formula, system, method, remark, shortest N_ads–Ta_surf bond distance [Å], largest Δr(N–N) upon adsorption [Å], "largest C-N bond length change, adsorbed minus free molecule [Å]", largest Δr(C–C) upon adsorption [Å]
"benzotriazole adsorbed on bare cubic TaN(100), distorted", "non-dissociative adsorption, θ = 0.65 nm⁻²", r2SCAN+rVV10, "the thin slab distorts; the surface is metastable, as it has a lower form", 2.11, 0.155, 0.076, -0.017